formula & system & method & remark & result \\
\hline
amorphous Ga-Zn oxide (Ga:Zn = 5:1) & O atom (bonded to 2 Ga and 1 Zn; 3.58 Å from the defect) at an O vacancy (charge 0; the missing O was bonded to 3 Ga; nearest metals Ga at 1.6 Å, Ga at 1.7 Å, Ga at 2.1 Å, Zn at 2.8 Å and Ga at 3.0 Å) & HSE06 on r2SCAN geometries & such values missed their lab check; a learned potential made the glass; the sign means little, as η is near 1 & electric quadrupole coupling constant C_Q of the O-17 nucleus 5.54 MHz \\
amorphous InZnO_x (In/Zn = 2/1) & O atom (bonded to 3 In and 1 Zn at 2.11 to 2.16 Å), defect-free, melt-quenched sample 3 & r2SCAN with semicore states & such values missed their lab check; a learned potential made the glass & electric quadrupole coupling constant C_Q of the O-17 nucleus -2.26 MHz \\
amorphous 2:1:2 indium-gallium-zinc oxide & O atom (bonded to 1 Ga and 2 Zn; to 1 In, 1 Ga and 2 Zn without the defect; 3.36 Å from the defect) at an O vacancy holding two H (charge +2; as one H on metal and a hydroxyl; the missing O was bonded to 2 In and 1 Zn; nearest metals In at 1.8 Å, Zn at 2.5 Å, Zn at 2.7 Å, In at 2.8 Å and Zn at 3.2 Å) & HSE06 on r2SCAN geometries & such values missed their lab check; a learned potential made the glass; the structure isn't a minimum in HSE06; includes a lasting rearrangement of the glass & electric quadrupole coupling constant C_Q of the O-17 nucleus 3.44 MHz \\
amorphous InGaO_x (In/Ga = 1/5) & O atom (bonded to 1 In and 2 Ga; 2.82 Å from the defect) at an O vacancy (charge +2; the missing O was bonded to 1 In and 2 Ga; nearest metals Ga at 2.5 Å, In at 2.7 Å, In at 3.4 Å, Ga at 3.6 Å and Ga at 3.7 Å) & HSE06 on r2SCAN geometries & such values missed their lab check; a learned potential made the glass; includes a lasting rearrangement of the glass & electric quadrupole coupling constant C_Q of the O-17 nucleus 5.38 MHz \\
amorphous InGaO_x (In/Ga = 2/1) & O atom (bonded to 3 In; 3.29 Å from the defect) at an O vacancy (charge 0; the missing O was bonded to 3 In; nearest metals In at 1.6 Å, In at 1.9 Å, In at 2.3 Å, In at 3.3 Å and In at 3.5 Å) & HSE06 on r2SCAN geometries & such values missed their lab check; a learned potential made the glass; the sign means little, as η is near 1 & electric quadrupole coupling constant C_Q of the O-17 nucleus 3.75 MHz \\
amorphous InGaO_x (In/Ga = 1/2) & O atom (bonded to 2 In and 1 Ga; to 1 In and 2 Ga without the defect; 2.45 Å from the defect) at interstitial H (charge -1; as a hydroxyl; nearest metals Ga at 2.3 Å, Ga at 2.4 Å, Ga at 2.6 Å, Ga at 3.0 Å and In at 3.3 Å) & r²SCAN & such values missed their lab check; a learned potential made the glass; metals trap two of the electrons, and in HSE06 such forms are almost never as stable as charge +1 & electric quadrupole coupling constant C_Q of the O-17 nucleus -4.99 MHz; η_Q 0.84 \\
amorphous 3:2:1 indium-gallium-zinc oxide & O atom (bonded to 4 In; 3.95 Å from the defect) at interstitial H (charge -1; as H on metal; nearest metals In at 1.9 Å, In at 1.9 Å, Zn at 2.3 Å, In at 2.7 Å and Ga at 3.3 Å) & HSE06 on r2SCAN geometries & such values missed their lab check; a learned potential made the glass; usually not the lowest form at this charge & electric quadrupole coupling constant C_Q of the O-17 nucleus 1.32 MHz \\
amorphous 3:1:1 indium-gallium-zinc oxide & O atom (bonded to 2 In and 1 Ga; 3.26 Å from the defect) at an O vacancy (charge +2; the missing O was bonded to 3 In; nearest metals In at 2.2 Å, In at 2.5 Å, In at 3.1 Å, Ga at 3.5 Å and In at 3.5 Å) & HSE06 on r2SCAN geometries & such values missed their lab check; a learned potential made the glass & electric quadrupole coupling constant C_Q of the O-17 nucleus 4.70 MHz \\
amorphous InZnO_x (In/Zn = 1/1) & O atom (bonded to 4 Zn; 3.69 Å from the defect) at interstitial H (charge -1; as a hydroxyl; nearest metals In at 2.6 Å, Zn at 2.6 Å, In at 2.6 Å, In at 2.9 Å and Zn at 2.9 Å) & HSE06 on r2SCAN geometries & such values missed their lab check; a learned potential made the glass; metals trap two of the electrons, and in HSE06 such forms are almost never as stable as charge +1; includes a lasting rearrangement of the glass & electric quadrupole coupling constant C_Q of the O-17 nucleus -2.97 MHz \\
amorphous GaZnO_x (Ga/Zn = 1/5) & O atom (bonded to 1 Ga and 3 Zn; 4.00 Å from the defect) at interstitial H (charge -1; as H on metal; nearest metals Zn at 1.7 Å, Zn at 1.7 Å, Zn at 2.2 Å, Zn at 2.8 Å and Zn at 3.4 Å) & r²SCAN & such values missed their lab check; a learned potential made the glass; usually not the lowest form at this charge & electric quadrupole coupling constant C_Q of the O-17 nucleus 1.64 MHz; η_Q 0.89 \\
amorphous 3:1:2 indium-gallium-zinc oxide & O atom (bonded to 4 In and 1 Zn; to 3 In and 1 Zn without the defect; 3.17 Å from the defect) at an O vacancy (charge +2; the missing O was bonded to 4 In; nearest metals In at 2.3 Å, In at 2.4 Å, In at 2.5 Å, In at 2.6 Å and Ga at 3.5 Å) & r²SCAN & such values missed their lab check; a learned potential made the glass & electric quadrupole coupling constant C_Q of the O-17 nucleus -1.89 MHz; η_Q 0.68 \\
amorphous GaZnO_x (Ga/Zn = 2/1) & O atom (bonded to 2 Ga and 1 Zn at 1.80 to 2.17 Å), defect-free, melt-quenched sample 5 & LAK on r2SCAN geometries & such values missed their lab check; a learned potential made the glass & electric quadrupole coupling constant C_Q of the O-17 nucleus 3.75 MHz \\
amorphous 1:3:6 indium-gallium-zinc oxide & O atom (bonded to 1 In and 2 Zn at 1.84 to 2.13 Å), defect-free, melt-quenched sample 8 & r2SCAN with semicore states & such values missed their lab check; a learned potential made the glass & electric quadrupole coupling constant C_Q of the O-17 nucleus 5.72 MHz \\
InGaZnO4 (amorphous, quench rate = 3 K/ps) & O atom (bonded to 1 In and 3 Zn; 3.67 Å from the defect) at an O vacancy (charge +2; the missing O was bonded to 2 Ga and 2 Zn; nearest metals Ga at 2.1 Å, Zn at 2.2 Å, Zn at 2.3 Å, Ga at 2.4 Å and In at 3.4 Å) & LAK on r2SCAN geometries & such values missed their lab check; a learned potential made the glass & electric quadrupole coupling constant C_Q of the O-17 nucleus 1.02 MHz \\
amorphous In-Ga oxide (In:Ga = 1:1) & O atom (bonded to 2 In and 1 Ga; 3.06 Å from the defect) at an O vacancy with one H 3.2 Å away (charge -1; as H on metal; the missing O was bonded to 1 In and 2 Ga; the metals nearest to the vacant site are In at 1.7 Å, Ga at 1.7 Å, Ga at 2.2 Å, Ga at 2.6 Å and Ga at 3.5 Å) & HSE06 on r2SCAN geometries & such values missed their lab check; a learned potential made the glass; metals trap two of the electrons, and in HSE06 such forms are almost never as stable as charge +1; includes a lasting rearrangement of the glass & electric quadrupole coupling constant C_Q of the O-17 nucleus 5.67 MHz \\
amorphous GaZnO_x (Ga/Zn = 1/1) & O atom (bonded to 3 Ga at 1.87 to 1.92 Å), defect-free, melt-quenched sample 3 & r2SCAN with semicore states & such values missed their lab check; a learned potential made the glass & electric quadrupole coupling constant C_Q of the O-17 nucleus 5.97 MHz \\
amorphous 1:2:1 indium-gallium-zinc oxide & O atom (bonded to 2 Ga and 1 Zn; 3.50 Å from the defect) at an O vacancy holding one H (charge -1; as H on metal; the missing O was bonded to 1 In, 1 Ga and 1 Zn; nearest metals Zn at 1.7 Å, Ga at 1.9 Å, In at 2.6 Å, Ga at 3.0 Å and Ga at 3.4 Å) & r²SCAN & such values missed their lab check; a learned potential made the glass; it may ionize in a larger cell; metals trap two of the electrons, and in HSE06 such forms are almost never as stable as charge +1 & electric quadrupole coupling constant C_Q of the O-17 nucleus 5.11 MHz; η_Q 0.56 \\
amorphous Ga2O3 & O atom (bonded to 3 Ga; 3.90 Å from the defect) at interstitial H (charge +1; as a hydroxyl; nearest metals Ga at 2.4 Å, Ga at 2.4 Å, Ga at 2.6 Å, Ga at 2.7 Å and Ga at 3.4 Å) & HSE06 on r2SCAN geometries & such values missed their lab check; a learned potential made the glass & electric quadrupole coupling constant C_Q of the O-17 nucleus 5.61 MHz \\
amorphous 2:3:1 indium-gallium-zinc oxide & O atom (bonded to 2 In and 1 Ga; 2.60 Å from the defect) at an O vacancy holding two H (charge +2; as one H on metal and a hydroxyl; the missing O was bonded to 2 In and 2 Ga; nearest metals Ga at 1.9 Å, Ga at 2.4 Å, In at 2.5 Å, In at 3.0 Å and In at 3.4 Å) & HSE06 on r2SCAN geometries & such values missed their lab check; a learned potential made the glass & electric quadrupole coupling constant C_Q of the O-17 nucleus 6.46 MHz \\
amorphous 1:4:1 indium-gallium-zinc oxide & O atom (bonded to 3 Ga; 3.94 Å from the defect) at interstitial H (charge +1; as a hydroxyl; nearest metals Zn at 2.4 Å, Ga at 2.6 Å, In at 2.7 Å, Ga at 2.9 Å and Ga at 3.3 Å) & HSE06 on r2SCAN geometries & such values missed their lab check; a learned potential made the glass & electric quadrupole coupling constant C_Q of the O-17 nucleus 5.11 MHz \\
amorphous Ga-Zn oxide (Ga:Zn = 1:2) & O atom (bonded to 2 Ga and 1 Zn; 2.67 Å from the defect) at interstitial H (charge -1; as a hydroxyl; nearest metals Zn at 2.4 Å, Zn at 2.4 Å, Zn at 2.7 Å, Zn at 2.9 Å and Ga at 3.3 Å) & LAK on r2SCAN geometries & such values missed their lab check; a learned potential made the glass; metals trap two of the electrons, and in HSE06 such forms are almost never as stable as charge +1; includes a lasting rearrangement of the glass & electric quadrupole coupling constant C_Q of the O-17 nucleus 5.25 MHz \\
amorphous In-Ga-Zn oxide (In:Ga:Zn = 4:1:1) & O atom (bonded to 3 In and 1 Zn; 2.62 Å from the defect) at an O vacancy (charge +2; the missing O was bonded to 3 In; nearest metals In at 2.3 Å, In at 2.5 Å, In at 2.8 Å, In at 3.0 Å and In at 3.1 Å) & r²SCAN & such values missed their lab check; a learned potential made the glass & electric quadrupole coupling constant C_Q of the O-17 nucleus -3.55 MHz; η_Q 0.71 \\
amorphous In-Ga-Zn oxide (In:Ga:Zn = 10:1:1) & O atom (bonded to 3 In and 1 Ga at 1.85 to 2.40 Å), defect-free, quenched sample 6 & r2SCAN with semicore states & such values missed their lab check; a learned potential made the glass & electric quadrupole coupling constant C_Q of the O-17 nucleus -2.77 MHz \\
amorphous In-Ga oxide (In:Ga = 3:1) & O atom (of a hydroxyl; neighbours Ga at 2.05 Å (which has 5 O), In at 2.20 Å (6 O), In at 2.47 Å (5 O); H at 1.000 Å; 1.0 Å from the defect) at interstitial H (charge +1; as a hydroxyl; nearest metals Ga at 2.4 Å, In at 2.6 Å, In at 2.7 Å, In at 2.9 Å and In at 3.1 Å) & r²SCAN & such values missed their lab check; a learned potential made the glass & electric quadrupole coupling constant C_Q of the O-17 nucleus -4.45 MHz; η_Q 0.72 \\
amorphous 4:2:3 indium-gallium-zinc oxide & O atom (bonded to 3 In; 3.11 Å from the defect) at an O vacancy with one H 2.8 Å away (charge -1; as H on metal; the missing O was bonded to 3 In; the metals nearest to the vacant site are In at 1.9 Å, In at 2.0 Å, In at 2.5 Å, In at 3.1 Å and In at 3.2 Å) & LAK on r2SCAN geometries & such values missed their lab check; a learned potential made the glass; metals trap two of the electrons, and in HSE06 such forms are almost never as stable as charge +1 & electric quadrupole coupling constant C_Q of the O-17 nucleus 4.96 MHz \\
amorphous InZnO_x (In/Zn = 5/1) & O atom (bonded to 3 In and 1 Zn; 2.94 Å from the defect) at interstitial H (charge +1; as a hydroxyl; nearest metals Zn at 2.3 Å, Zn at 2.3 Å, In at 2.5 Å, In at 2.6 Å and In at 2.7 Å) & HSE06 on r2SCAN geometries & such values missed their lab check; a learned potential made the glass; the sign means little, as η is near 1 & electric quadrupole coupling constant C_Q of the O-17 nucleus 2.93 MHz \\
amorphous 2:1:3 indium-gallium-zinc oxide & O atom (bonded to 4 Zn; 3.03 Å from the defect) at interstitial H (charge -1; as a hydroxyl; nearest metals Zn at 2.4 Å, Zn at 2.5 Å, Ga at 2.5 Å, In at 2.8 Å and Ga at 3.0 Å) & LAK on r2SCAN geometries & such values missed their lab check; a learned potential made the glass; metals trap two of the electrons, and in HSE06 such forms are almost never as stable as charge +1; includes a lasting rearrangement of the glass & electric quadrupole coupling constant C_Q of the O-17 nucleus 1.71 MHz \\
amorphous 2:1:1 indium-gallium-zinc oxide & O atom (bonded to 2 In and 1 Ga; 2.91 Å from the defect) at an O vacancy (charge 0; the missing O was bonded to 1 In and 2 Ga; nearest metals In at 1.6 Å, Ga at 1.7 Å, Ga at 2.2 Å, Zn at 3.4 Å and Zn at 3.5 Å) & LAK on r2SCAN geometries & such values missed their lab check; a learned potential made the glass & electric quadrupole coupling constant C_Q of the O-17 nucleus 4.67 MHz \\
amorphous 1:3:2 indium-gallium-zinc oxide & O atom (bonded to 2 Ga and 1 Zn; 2.91 Å from the defect) at an O vacancy holding two H (charge 0; as two H on metals; the missing O was bonded to 1 Ga and 3 Zn; nearest metals Zn at 1.7 Å, Zn at 2.0 Å, Ga at 2.3 Å, Zn at 2.9 Å and Ga at 3.2 Å) & LAK on r2SCAN geometries & such values missed their lab check; a learned potential made the glass; the sign means little, as η is near 1 & electric quadrupole coupling constant C_Q of the O-17 nucleus -4.07 MHz \\
amorphous 5:1:3 indium-gallium-zinc oxide & O atom (bonded to 2 In and 1 Zn; to 3 In and 1 Zn without the defect; 1.62 Å from the defect) at interstitial H (charge +1; as a hydroxyl; nearest metals In at 2.5 Å, In at 2.6 Å, Zn at 2.6 Å, In at 2.7 Å and Zn at 2.7 Å) & HSE06 on r2SCAN geometries & such values missed their lab check; a learned potential made the glass & electric quadrupole coupling constant C_Q of the O-17 nucleus -2.25 MHz \\